formula & symmetry & functional & GaN–InN mixing energy (F-43m endmembers as reference) [meV atom⁻¹] \\
\hline
InGaN2 & P-4m2 & GFN1-xTB (tight binding) & -63.30 \\